In2Sc2P3F3 (space group C2, monoclinic), -1.5% uniaxial strain along [010] by HSE06 → calculated band gap 1.19 eV